[SevenNet-0 (machine-learned potential)] β-Sn [I41/amd], (110) surface, 8.2 Å film: surface formation energy = 0.37 J/m²; vs lab value: Sn (I41/amd): mean surface energy 0.673 J/m² (at melting point, in vacuum, zero creep)
[DFT-r2SCAN] TaMn (100) surface [#65], 11.1 Å film: DOS within ~0.2 eV of E_F = 0.959 states/eV per atom, spin polarization ratio near the Fermi energy = 2.34 %, maximum site-projected spin moment = 3.861 μ_B
[PET-MAD-S 1.6 (machine-learned potential)] TaPbS2 [#194], neutral S monovacancy, 32-atom cell, from the pure elements: E_f = 3.61 eV
[DFT-PBE] BaSrTiSnO6 [Pmmm]: volume per atom = 13.4 A^3/atom
[PET-OMat-S (machine-learned potential)] CaPd2P2 (100) surface [#139], 6.2 Å film: surface formation energy = 0.85 J/m²
[HSEsol] tetragonal BiOI [P4/nmm], sheet, 2 layers: electron affinity (EA) = 4.77 eV
[DFT-PBE] PtPd (100) surface [#12], 18.2 Å film: workfunction = 5.49 eV
[rev-vdW-DF2] MnBi2S2Te2 [#160], two-dimensional crystal, 2 layers (remark: doubtful): workfunction = 4.41 eV
[DFT-PBEsol] ZnIn2Se4 [Aem2] (remark: doubtful): hole effective mass m_h* harmonically averaged over directions = 0.275 m₀
[DFT (LDA)] Al4AsP3 [P-43m] (remark: doubtful: it includes the strain energy of another functional's geometry): formation energy referenced to the F-43m phases of AlP and AlAs = 4.823 meV atom⁻¹
[vdW-DF-cx] NiPt (11-20) surface [#187], 5.4 Å film: DOS within ~0.2 eV of E_F = 1.898 states/eV per atom, spin polarization ratio near the Fermi energy = -61.84 %, maximum site-projected spin moment = 0.839 μ_B
[DFT (LDA)] Pt2GeSi, thin (100)-oriented layer, about 7 Å thick (on the ordered crystal's own axes): workfunction = 5.07 eV